Calculated properties

zircon-type ZrSiO4, lanthanum–fluorine defect pair (LaZr–FO), charge -1, spin 1/2, about Cs symmetry, nucleus: O with 1 Si at 1.61 Å and 2 Zr at 2.18 to 2.21 Å, 2.21 Å from the atom with the most spin, mean of 2 alike | HSE (remark: this charge is never the stable one) | principal component of A(¹⁷O) with the smallest absolute value: 2.06 MHz | principal component of A(¹⁷O) with the second-largest magnitude: 7.84 MHz | oxygen-17 hyperfine interaction tensor eigenvalue farthest from zero: 8.28 MHz | core spin-polarisation contribution to A_iso(¹⁷O): 0.74 MHz
diamond (carbon), platinum substitutional (PtC), charge -2, spin 1, about C3v symmetry, nucleus: C with 4 C at 1.54 to 1.57 Å, 2.91 Å from the atom with the most spin, mean of 6 alike | r2SCAN on HSE06 geometries (remark: the ground state is unsure) | N↑ − N↓ in the atom's Voronoi cell: 0.014 electrons
zinc-blende indium(III) phosphide (F-43m), substitutional gallium impurity at the phosphorus site (GaP), charge +3, spin 1/2, about Cs symmetry, nucleus: In with 4 P at 2.54 to 2.58 Å, 6.51 Å from the atom with the most spin, mean of 2 alike | HSE (remark: this charge is never the stable one) | N↑ − N↓ in the atom's Voronoi cell: 0.007 electrons | s contribution to the site's PAW-sphere spin magnetisation: 0.001 electrons | net p-electron spin within the atom's projector augmented-wave sphere: 0.006 electrons | d-projected spin magnetization within the atom's PAW sphere: 0.003 electrons
(111)-oriented silicon with hydrogen surface termination outside the reaction site, band of the Si-H stretch of SiH bonded to three Si (2 modes per cell) beside the reacting site before the step SiHCl3(g) → SiHCl2* + Cl* (at two neighbouring top atoms (bare Si and bare Si)), 1.2 nm² cell | r2SCAN+rVV10 | mean length of the bonds involved in the stretch: 1.495 Å | interatomic force constant along the bond axis, from the Cartesian Hessian: 15.9 eV/Å²
cubic yttrium(III) oxide, nitrogen–aluminum defect pair (NO–AlY), charge +4, C1 symmetry, local vibrational mode: the highest of 6 | HSE06 at r2SCAN's lattice (remark: its lab check passed, but had no case like this) | harmonic wavenumber ν̃: 1267 1/cm
β-Si3N4(0001) with 6.0 OH and 6.0 NH per nm², band of the torsion of CH3 bonded to N (mixed with the skeletal bend at Hf bonded to three N and O; 3 modes per cell) at the reacting site after the step O-H* + Hf(NMe2)4 → O-Hf(NMe2)3* + HNMe2, 1.5 nm² cell | r2SCAN+rVV10 (remark: the product may have lower forms; less sure, as it couples to atoms that were held) | contribution of the assigned motion to the band: 45 %
2-atom Re cluster on a free-standing MoS2 monolayer with 1/16 of the top-layer S atoms removed, lowest form found, unreacted with the surface | rev-vdW-DF2 (remark: the same calculation in r2SCAN+rVV10 missed its lab check; rests on an intact structure that is metastable against reacting with the surface; the flat form isn't level) | energy per atom relative to the bulk metal: 3.26 eV | E_bind per atom, free-atom reference (positive = stable): 4.82 eV
clean GaN(10-10) surface, ordered monolayer of the carboxylic acid C3H6O2 (R-COOH → RCOO* + H*, R = ethyl, H* on a surface anion) | BEEF-vdW on rev-vdW-DF2 geometries (remark: not checked against measurements; a small difference, which magnifies errors) | energy change per molecule added on taking the packing density from 2.43 to 3.04 per nm² (negative if energy is released): -3.3 eV | energy change per molecule added on taking the packing density from 3.04 to 4.06 per nm² (negative if energy is released): -2.3 eV
3C-SiC (F-43m), P on Si's site next to a vacancy of C, 3C polytype, charge 0, spin 1/2, about Cs symmetry, nucleus: C with 4 Si at 1.88 to 1.89 Å, 1.89 Å from the atom with the most spin, mean of 2 alike | r2SCAN on HSE06 geometries | N↑ − N↓ in the atom's Voronoi cell: 0.024 electrons
rhombohedral InGaZnO4 (R3m) with P substituting for 11.1% of the Zn (1.4×10²¹ dopants per cm³), crystal with Ga and Zn in separate layers, periodic array of neutral dopants, at the undoped r2SCAN lattice, site symmetry m, no spin-orbit coupling | TASK on r2SCAN geometries (remark: not checked against measurements; the host is distorted throughout the cell; another form is close in energy, and other methods may prefer it; the valence band edge is ill-defined) | computed centroid of the lowest in-gap impurity band above the VBM: 0.19 eV | computed lower band edge of the lowest impurity band inside the band gap above the valence-band top: 0.14 eV | computed maximum energy of the lowest defect band in the gap above the valence band edge: 0.25 eV | occupation of the lowest dopant-induced band in the gap: 100 % | share on P of the lowest impurity band in the gap: 0.0 % | P neighbor projection of the lowest in-gap impurity band: 28 %
ruthenium metal (P63/mmc), in biaxial tension in (11-20), equal strains in the plane, free along its normal | r²SCAN (remark: past the first instability in r2SCAN) | min. phonon freq. (8% biaxial strain, small-supercell q-points, excl. Γ acoustic modes, imaginary if < 0): -2.29 THz | min. phonon freq. (12% biaxial strain, small-supercell q-points, excl. Γ acoustic modes, imaginary if < 0): -4.06 THz
AuAl2 (Fm-3m), free-standing 1.49 nm thick (110) film, 7 atomic layers | PBEsol + non-self-consistent spin-orbit coupling on rescaled r2SCAN geometries | Fermi-level DOS per atom: 0.348 states/(eV atom)
Se_N at an interfacial N dangling bond with Al2Ga back-bonds in Si3N4 on the polar faces of Al0.25Ga0.75N, 1.0 Å into the Al0.25Ga0.75N from interface 2, the N face, (000-1), of Al0.25Ga0.75N against Si3N4 | HISS (remark: one site in one model; the carrier is trapped on other atoms nearby; its depth differs with its charge; the same calculation in HSE06 missed its lab check) | thermodynamic charge transition level ε(+2/+1) referenced to the Al0.25Ga0.75N valence band maximum: 1.18 eV
zirconium mononitride (Fm-3m), phosphorus interstitial defect (P_i), most stable site, P takes a site of N and pushes that atom out, P next to 1 N, host N displaced off the lattice sites, P taken from PH3 with release of H2 | r2SCAN+rVV10 on rescaled r2SCAN geometries (remark: not checked against measurements) | energy of solution ΔE_sol (ZPE not included): 5.59 eV | ΔE_sol (with r2SCAN ZPE correction): 5.44 eV
bare m-HfO2(001) surface, Si atom (in Cl4Si2; bonded to 2 Cl and Si, and to O of the surface; one of 2 alike) of reacted Si2Cl6 (split into Cl4Si2 (on O) and 2 × Cl (on Hf)), coverage 0.95 per nm² | r2SCAN ΔSCF on r2SCAN+rVV10 geometries (remark: its lab check passed, but had no case like this; the surface is metastable, as it has a lower form; other products may be lower) | E_B(Si 2p3/2) (adsorbate-free surface E_vac = 0, calibrated to one experimental line): 107.12 eV
Ti_3 on NH-terminated TiN(111), NH filling every site of the next N layer, lowest form found, including any reaction with the surface | GGA-PBEsol (remark: the same calculation in r2SCAN+rVV10 missed its lab check; it reacts with the surface, and a lower structure may well be missing; an idealized termination) | cluster binding energy per atom vs. separated adatoms on the surface (positive = bound): 0.48 eV
reaction Rh(CH2CHCH2)(CO)2* → Rh(CH2CCH2)(CO)2* + H* on Si-terminated MnP-type RhSi(011) (axes b < a < c) precovered with 3.8 CH2CHCH2 per nm², 1.58 nm² cell | RPBE//rev-vdW-DF2 (remark: the layer has a lower arrangement that the search missed; the surface itself rearranges; the barrier may be too low, as DFT didn't follow the whole path; any barrier to entering the layer is left out) | TS energy vs. gas-phase reactant: 2.45 eV
a-InGaZnO (In:Ga:Zn = 1:1:4), O atom (bonded to 1 Ga and 2 Zn; 1.90 Å from the defect) at interstitial H (charge -1; as a hydroxyl; nearest metals Ga at 2.5 Å, Zn at 2.6 Å, Zn at 2.6 Å, Zn at 2.9 Å and Ga at 2.9 Å) | LAK on r2SCAN geometries (remark: such values missed their lab check; a learned potential made the glass; it may ionize in a larger cell; metals trap two of the electrons, and in HSE06 such forms are almost never as stable as charge +1) | ¹⁷O quadrupolar coupling constant C_Q: 2.90 MHz
bixbyite In2O3 (Ia-3), Ag on In's site, charge -1, spin 1/2, on the In site with 6 O at a mean 2.19 Å, about C2 symmetry, nucleus: In with 6 O at 2.14 to 2.24 Å, 3.77 Å from the atom with the most spin, mean of 2 alike | HSE | N↑ − N↓ in the atom's Voronoi cell: 0.000 electrons | s contribution to the site's PAW-sphere spin magnetisation: -0.001 electrons | d-projected spin magnetization within the atom's PAW sphere: 0.001 electrons
monoclinic zirconium oxide, substitutional titanium impurity at the zirconium site (TiZr), net spin 1 μB at charge -1 and 2 μB at charge -2 | DD-r2SCAN + one-dimensional multiphonon theory with HSE06 coupling (remark: from an extrapolated curve; such values missed their lab check badly, and real capture can be far faster) | σ_n(T = 300 K) for direct multiphonon capture of an electron at a defect of charge -1: 2.5e-16 cm²
interstitial Re inside the layer in free-standing monolayer 2H-WSe2 | rev-vdW-DF2 (remark: its charges may be different centres) | preferred charge state when the Fermi level lies at the middle of the band gap: 0.00 e
diamond-cubic germanium (Fd-3m), vacancy–arsenic defect pair (VGe–AsGe), net spin 0 μB at charge -1 and 1 μB at charge -2 | HISS (remark: the spin is unsure; such values missed their lab check) | E_em for electron capture at q = -1 (vertical, if radiative): 0.40 eV | vertical photoionisation energy for electron release from charge state -2: 0.61 eV | vertical PL energy, valence band hole captured by the defect at q = -2: 0.46 eV | optical ionization energy (vertical) for hole detrapping from charge -1: 0.66 eV
surface reaction CH3* + O* ⟶ CH2* + OH* on the Ir(100) slab | RPBE//rev-vdW-DF2 (remark: a lower minimum lies just before the saddle) | E_a relative to separately adsorbed reactants: 0.87 eV
InGaZnO4 (P2/m), Li on Zn's site next to Sn on In's site, with its cations ordered, on the In site with 6 O neighbours at a mean 2.19 Å, net spin 2 μB at charge +2 and 1 μB at charge +1 | HISS + one-dimensional multiphonon theory with HSE06 coupling (remark: the pair isn't bound at some charges; such values missed their lab check badly, and real capture can be far faster) | σ_p(T = 300 K) for direct multiphonon capture of a hole at a defect of charge +1: 4.9e-20 cm²
RhO(acac) adsorbed on the Rh(100) surface, acac: acetylacetonate | rev-vdW-DF2 (remark: this method missed its lab check) | E_f (vs. Rh(s), CH4(g), H2O(g), H2(g)): 4.60 eV
CuAu-ordered Ga0.5Al0.5As (P-4m2), iron interstitial defect (Fe_i), an ordered alloy, with the pure elements as reservoirs | HSE (remark: a lower state may be missing; a hybrid suits this metal reservoir poorly; not checked against measurements) | midgap formation energy: 1.67 eV | favoured charge state with the Fermi energy at the middle of the band gap: 1 e | charge-state +2 formation energy (E_F at the VB maximum): 0.51 eV | charge-state +1 formation energy (E_F at the VB maximum): 0.74 eV | charge-state 0 formation energy (E_F at the VB maximum): 2.39 eV
S vacancy near the a-Al2O3/monolayer-MoS2 interface, 1.5 Å into the monolayer MoS2 from interface 1, at a site bonded to 3 Mo | r2SCAN+rVV10 (remark: one site in one model; a broken-symmetry spin state; the same calculation in HSE06 missed its lab check) | spacing of the (q/q−1) and (q+1/q) charge transition levels, U_eff = ε(q/q−1) − ε(q+1/q), at q = -1: 0.56 eV
Al_Si substitutional defect near the SiO2/Al0.25Ga0.75N interface, polar-face model, 2.4 Å into the amorphous SiO2 from interface 1, the metal face, (0001), of Al0.25Ga0.75N against SiO2, at a site bonded to 4 O | HSE (remark: one site in one model; involves a charge at which the stack's own anions bond to each other; this method missed its lab check; includes rebonding) | ΔQ (+1/0): 13.3 amu^½ Å
ZnO(0001) (wurtzite, hydroxylated, 5.6 bridging OH/nm²), Sn atom (in C3H9Sn; bonded to 3 C, and to O of the surface) of the adsorbed product of the step O-H* + SnMe4 → O-SnMe3* + CH4, coverage 0.92 per nm² | HSE06 ΔSCF on r2SCAN+rVV10 geometries (remark: its lab check passed, but had no case like this; the slab has an unscreened polarization field; the slab's own field lowers the top's lines by roughly 0.2 eV against the substrate's; its calibration, in a metal, may not carry over; the product may have lower forms) | E_B(Sn 3d5/2) (adsorbate-free surface E_vac = 0, calibrated to one experimental line): 490.00 eV
free-standing ZrO2 slab (parent phase: polar orthorhombic Pca21, orientation: (111), cation layers: 6), polar axis c, with 1 × (OH⁻ added on the positive face and H⁺ added on the negative face), doped with 1 Ge for Zr per 46 Å² cell, dopants in the outermost cation layer at the polarization's positive face | r2SCAN on r2SCAN+rVV10 geometries (remark: not checked against measurements; sensitive to the arrangement of H) | ΔE_vac(doped) − ΔE_vac(undoped) with ΔE_vac taken as positive minus negative polar face: -0.29 eV
aqueous-phase scission of the vanadium–oxygen bond in VO(OH)2-OVO(OH)2 (a molecular model for V2O5) by H2O2 (whose oxygen–oxygen bond stays intact), 3 further explicit waters, etchant at 1 mol/L, a path on which the metal first binds the new group | ωB97M-V/C-PCM//B3LYP-D4 (remark: this method missed its lab check; the change with temperature is unreliable; the metal has fewer neighbors than in many solids, so may react far more easily than its film; the metal may hold too few waters; ωB97M-V's barriers on metals are below measured ones; forms with a further bridge, which can be much lower, were left out) | lg(k/s⁻¹) per bond from Eyring theory at 80 °C and c(etchant) = 1 mol/L: 3.6
ZrO2 with the monoclinic P21/c structure and dual cation substitution by Sr (6.25%) and Ta (12.5%), stress-free, one quasi-random Zr26Ta4Sr2O64 cell | r²SCAN (remark: not checked against measurements) | total energy relative to the ferroelectric orthorhombic phase (Pca21): -55.5 meV per formula unit